{"formula": "4H-silicon carbide", "sg": "P63mc", "case": "Be_{Si} defect, 4H polytype, charge 0, C1 symmetry, atom: the defect's Be, with 4 C as neighbours", "xc": "r2SCAN", "remark": "the ground state's spin is unsure", "highest local vibrational mode (LVM) frequency with only this atom allowed to move [cm^-1]": 578, "Einstein wavenumber along the intermediate principal axis (all other atoms fixed) [cm^-1]": 364, "lowest vibrational wavenumber from the single-atom partial Hessian (all other atoms frozen) [cm^-1]": 300}
{"formula": "wurtzite zinc oxide", "case": "Na_{Zn}-Cu_{Zn} associate, charge 0, Cs symmetry, atom: the defect's Na, with 4 O as neighbours", "xc": "PBEsol at r2SCAN's lattice", "highest local vibrational mode (LVM) frequency with only this atom allowed to move [cm^-1]": 271}
{"formula": "carbon (C)", "sg": "Fd-3m", "case": "S_{C}-S_{C} associate, charge +2, C3v symmetry, atom: the defect's S with the longer distance to its nearest C, with 3 C and 1 S as neighbours", "xc": "r2SCAN", "highest local vibrational mode (LVM) frequency with only this atom allowed to move [cm^-1]": 653, "Einstein wavenumber along the intermediate principal axis (all other atoms fixed) [cm^-1]": 646, "lowest vibrational wavenumber from the single-atom partial Hessian (all other atoms frozen) [cm^-1]": 545}
{"formula": "monoclinic hafnia", "case": "Sc_{Hf}-S_{O} associate, charge +3, at a 3-fold site of O, C1 symmetry, atom: the defect's S, with 2 O, 1 Sc and 4 Hf as neighbours", "xc": "r2SCAN", "highest local vibrational mode (LVM) frequency with only this atom allowed to move [cm^-1]": 487, "Einstein wavenumber along the intermediate principal axis (all other atoms fixed) [cm^-1]": 455, "lowest vibrational wavenumber from the single-atom partial Hessian (all other atoms frozen) [cm^-1]": 368}
{"formula": "w-aluminum nitride", "case": "S_{N}-C_{N} associate, charge +1, Cs symmetry, atom: the defect's C, with 4 Al as neighbours", "xc": "r2SCAN", "highest local vibrational mode (LVM) frequency with only this atom allowed to move [cm^-1]": 733, "Einstein wavenumber along the intermediate principal axis (all other atoms fixed) [cm^-1]": 717, "lowest vibrational wavenumber from the single-atom partial Hessian (all other atoms frozen) [cm^-1]": 562}
{"formula": "zinc-blende GaAs", "sg": "F-43m", "case": "Si on As's site next to interstitial Li, charge 0, C3v symmetry, atom: the defect's Si, with 4 Ga and 1 Li as neighbours", "xc": "r2SCAN", "highest local vibrational mode (LVM) frequency with only this atom allowed to move [cm^-1]": 388, "Einstein wavenumber along the intermediate principal axis (all other atoms fixed) [cm^-1]": 326, "lowest vibrational wavenumber from the single-atom partial Hessian (all other atoms frozen) [cm^-1]": 326}
{"formula": "silicon-I", "case": "S_{Si}-Bi_{Si} associate, charge 0, Cs but nearly C3v symmetry, atom: the defect's S, with 3 Si as neighbours", "xc": "HSE06 at r2SCAN's lattice", "highest local vibrational mode (LVM) frequency with only this atom allowed to move (64-site supercell, single-k-point sampling) [cm^-1]": 297}
{"formula": "MgO", "sg": "Fm-3m", "case": "N on O's site next to Ti on Mg's site, charge +1, C4v symmetry, atom: the defect's N, with 1 Ti and 5 Mg as neighbours", "xc": "r2SCAN", "highest local vibrational mode (LVM) frequency with only this atom allowed to move [cm^-1]": 746, "Einstein wavenumber along the intermediate principal axis (all other atoms fixed) [cm^-1]": 537, "lowest vibrational wavenumber from the single-atom partial Hessian (all other atoms frozen) [cm^-1]": 536}
{"formula": "hexagonal lanthana", "case": "Si_{La}-N_{O} associate, charge -2, at a 6-fold site of O, C1 but nearly Cs symmetry, atom: the defect's N, with 1 Si, 5 La and 4 O as neighbours", "xc": "r2SCAN", "highest local vibrational mode (LVM) frequency with only this atom allowed to move [cm^-1]": 586, "Einstein wavenumber along the intermediate principal axis (all other atoms fixed) [cm^-1]": 385, "lowest vibrational wavenumber from the single-atom partial Hessian (all other atoms frozen) [cm^-1]": 377}
{"formula": "alpha-aluminum oxide", "case": "Li_{Al} defect, charge -2, C3 symmetry, atom: the defect's Li, with 6 O as neighbours", "xc": "PBEsol at r2SCAN's lattice", "highest local vibrational mode (LVM) frequency with only this atom allowed to move [cm^-1]": 505}
{"formula": "zincblende indium phosphide", "sg": "F-43m", "case": "O_{P} defect, charge +1, Td symmetry, atom: the defect's O, with 4 In as neighbours", "xc": "r2SCAN", "highest local vibrational mode (LVM) frequency with only this atom allowed to move [cm^-1]": 271, "Einstein wavenumber along the intermediate principal axis (all other atoms fixed) [cm^-1]": 270, "lowest vibrational wavenumber from the single-atom partial Hessian (all other atoms frozen) [cm^-1]": 270}
{"formula": "HfZrO4", "sg": "Pc", "case": "Al on Zr's site next to Si on Hf's site, polar orthorhombic phase, Hf and Zr in alternate (001) planes, charge -1, C1 symmetry, atom: the defect's Si, with 5 O as neighbours", "xc": "HSE06 at r2SCAN's lattice", "highest local vibrational mode (LVM) frequency with only this atom allowed to move (96-site supercell, single-k-point sampling) [cm^-1]": 520}